DFT results

U2RhIn8 (space group P4/mmm), (100) surface, ending in 5 In over U2RhIn3 and, on the other side, ending in U2RhIn3 over 5 In by r2SCAN -> mean specific surface energy 1.06 J/m², tensile surface stress averaged over both faces and all in-plane directions 1.2 N/m
Cs₉Tl₄O₃ (space group I23), (211) slab, 2 Cs termination above O and, on the other side, Cs termination above Cs and Tl by r2SCAN -> mean specific surface energy 0.21 J/m², tensile surface stress averaged over both faces and all in-plane directions 0.2 N/m
BaRh₂GeP (space group I4mm), (001) slab, half a layer of Ba termination above P and, on the other side, half a layer of Ba termination above Ge by r2SCAN -> mean specific surface energy 0.72 J/m², tensile surface stress averaged over both faces and all in-plane directions 0.6 N/m
C₁₄H₂₈CoN₂O₁₂ (space group P1̄), (101) slab, H₂N (out of H₅NO₂) termination above 2 C (out of C₂O), 2 C (out of C₂H), 2 H (out of 3 H) and C and, on the other side, H (out of 3 H) termination above H (out of C₂H), O (out of C₂O), H₃O₂ (out of H₅NO₂) and HO by r2SCAN+U+rVV10 -> mean specific surface energy 0.29 J/m², tensile surface stress averaged over both faces and all in-plane directions 0.2 N/m